We ran r2SCAN+SOC on MoWSe3S (P-6m2, No. 187) (remark: The undoped crystal's own electrons and holes change the coefficient by 10 μV/K or more up to 10¹⁸ per cm³ at 600 K and up to 10¹⁹ at 900 K, and the second set's often at heavier doping and lower temperature too. Those values, of which some even have their sign reversed, hang on the gap, and on giving electrons and holes the same relaxation time. r2SCAN usually makes a gap too narrow. HSE06 gives these bands a gap of 0.79 eV) and found that its intrinsic charge-carrier density (n_i, 300 K) is 2.5e+14 cm^-3, its intrinsic charge-carrier density (n_i, 600 K) is 1.8e+17 cm^-3 and its intrinsic charge-carrier density (n_i, 900 K) is 2.2e+18 cm^-3.
We ran r2SCAN+SOC on LaAgO3 (Pbcm) (remark: The undoped crystal's own electrons and holes change the coefficient by 10 μV/K or more up to 10¹⁸ per cm³ at 900 K, and the second set's often at heavier doping and lower temperature too. Those values hang on the gap, and on giving electrons and holes the same relaxation time. r2SCAN usually makes a gap too narrow. HSE06 gives these bands a gap of 2.71 eV) and found that its intrinsic charge-carrier density (n_i, 900 K) is 9.8e+16 cm^-3.
We ran r2SCAN+SOC on orthorhombic WSnO4 (remark: The undoped crystal's own electrons and holes change the coefficient by 10 μV/K or more up to 10¹⁸ per cm³ at 900 K, and the second set's often at heavier doping and lower temperature too. Those values hang on the gap, and on giving electrons and holes the same relaxation time. r2SCAN usually makes a gap too narrow. HSE06 gives these bands a gap of 2.05 eV) and found that its intrinsic charge-carrier density (n_i, 900 K) is 7.1e+16 cm^-3.
We ran HSE06+SOC on AgThPO (P4/nmm, No. 129) and found that its intrinsic charge-carrier density (n_i, 300 K) is 9.5e+15 cm^-3, its intrinsic charge-carrier density (n_i, 600 K) is 5.3e+17 cm^-3 and its intrinsic charge-carrier density (n_i, 900 K) is 2.8e+18 cm^-3.
When Ge2As2Se5 (P-3m1, No. 164) is calculated with HSE06+SOC, the intrinsic charge-carrier density (n_i, 600 K) is 1.4e+17 cm^-3 and the intrinsic charge-carrier density (n_i, 900 K) is 2.5e+18 cm^-3.
When InAlAs2 (R3m) is calculated with r2SCAN+SOC, the intrinsic charge-carrier density (n_i, 600 K) is 3.9e+14 cm^-3 and the intrinsic charge-carrier density (n_i, 900 K) is 2.7e+16 cm^-3.
When intermetallic CaRhIn4 (Pmma, No. 51) is calculated with r2SCAN+SOC (remark: The undoped crystal's own electrons and holes change the coefficient by 10 μV/K or more up to 10²¹ per cm³ at 300 K, up to 10²¹ at 600 K and up to 10²¹ at 900 K, and the second set's often at heavier doping and lower temperature too. Those values, of which some even have their sign reversed, hang on the overlap, and on giving electrons and holes the same relaxation time. HSE06 gives these bands no gap), the intrinsic charge-carrier density (n_i, 300 K) is 3.5e+21 cm^-3, the intrinsic charge-carrier density (n_i, 600 K) is 3.5e+21 cm^-3 and the intrinsic charge-carrier density (n_i, 900 K) is 3.5e+21 cm^-3.
When Ca3AsBr3 (Pm-3m, No. 221) is calculated with r2SCAN+SOC, the intrinsic charge-carrier density (n_i, 900 K) is 7.1e+14 cm^-3.
We ran r2SCAN+SOC on the indium aluminum telluride InAl3Te4 (P63mc, No. 186) (remark: The undoped crystal's own electrons and holes change the coefficient by 10 μV/K or more up to 10¹⁸ per cm³ at 900 K, and the second set's often at heavier doping and lower temperature too. Those values hang on the gap, and on giving electrons and holes the same relaxation time. r2SCAN usually makes a gap too narrow. HSE06 gives these bands a gap of 1.27 eV) and found that its intrinsic charge-carrier density (n_i, 600 K) is 4.2e+15 cm^-3 and its intrinsic charge-carrier density (n_i, 900 K) is 2.1e+17 cm^-3.
When the tin telluride SnTe (Pnma, No. 62) is calculated with HSE06+SOC, the intrinsic charge-carrier density (n_i, 300 K) is 7.8e+15 cm^-3, the intrinsic charge-carrier density (n_i, 600 K) is 7.8e+17 cm^-3 and the intrinsic charge-carrier density (n_i, 900 K) is 4.8e+18 cm^-3.
When the zirconium titanium selenide Zr2TiSe6 (C2/m, No. 12) is calculated with r2SCAN+SOC (remark: The undoped crystal's own electrons and holes change the coefficient by 10 μV/K or more up to 10¹⁹ per cm³ at 300 K, up to 10²⁰ at 600 K and up to 10²⁰ at 900 K, and the second set's often at heavier doping and lower temperature too. Those values hang on the gap, and on giving electrons and holes the same relaxation time. r2SCAN usually makes a gap too narrow. HSE06 gives these bands a gap of 0.47 eV), the intrinsic charge-carrier density (n_i, 300 K) is 2.5e+18 cm^-3, the intrinsic charge-carrier density (n_i, 600 K) is 2.8e+19 cm^-3 and the intrinsic charge-carrier density (n_i, 900 K) is 8.5e+19 cm^-3.
When the ytterbium iodide YbI2 (P-3m1, No. 164) is calculated with r2SCAN+SOC (remark: The undoped crystal's own electrons and holes change the coefficient by 10 μV/K or more up to 10¹⁹ per cm³ at 300 K, up to 10²¹ at 600 K and up to 10²¹ at 900 K, and the second set's often at heavier doping and lower temperature too. Those values, of which some even have their sign reversed, hang on the gap, and on giving electrons and holes the same relaxation time. r2SCAN usually makes a gap too narrow. HSE06 gives these bands a gap of 2.43 eV; The holes are so heavy that they may hop rather than move in bands, which the calculation assumes), the intrinsic charge-carrier density (n_i, 300 K) is 4.3e+17 cm^-3, the intrinsic charge-carrier density (n_i, 600 K) is 4.6e+19 cm^-3 and the intrinsic charge-carrier density (n_i, 900 K) is 2.5e+20 cm^-3.
We ran r2SCAN+SOC on the ytterbium copper antimonide YbCuSb (P63/mmc, No. 194) (remark: The undoped crystal's own electrons and holes change the coefficient by 10 μV/K or more up to 10²¹ per cm³ at 300 K, up to 10²¹ at 600 K and up to 10²¹ at 900 K, and the second set's often at heavier doping and lower temperature too. Those values, of which some even have their sign reversed, hang on the overlap, and on giving electrons and holes the same relaxation time. r2SCAN can close a real gap) and found that its intrinsic charge-carrier density (n_i, 300 K) is 1.1e+21 cm^-3, its intrinsic charge-carrier density (n_i, 600 K) is 2e+21 cm^-3 and its intrinsic charge-carrier density (n_i, 900 K) is 3.3e+21 cm^-3.
When GeSbTe3 (R-3) is calculated with HSE06+SOC, the intrinsic charge-carrier density (n_i, 300 K) is 3.9e+15 cm^-3, the intrinsic charge-carrier density (n_i, 600 K) is 4.1e+17 cm^-3 and the intrinsic charge-carrier density (n_i, 900 K) is 3e+18 cm^-3.
We ran HSE06+SOC on the lanthanum iridium boride LaIr4B4 (P42/n, No. 86) and found that its intrinsic charge-carrier density (n_i, 300 K) is 3.4e+21 cm^-3, its intrinsic charge-carrier density (n_i, 600 K) is 3.5e+21 cm^-3 and its intrinsic charge-carrier density (n_i, 900 K) is 3.5e+21 cm^-3.
When the strontium cadmium germanide SrCdGe (Pnma, No. 62) is calculated with HSE06+SOC, the intrinsic charge-carrier density (n_i, 300 K) is 8.3e+19 cm^-3, the intrinsic charge-carrier density (n_i, 600 K) is 1.2e+20 cm^-3 and the intrinsic charge-carrier density (n_i, 900 K) is 1.7e+20 cm^-3.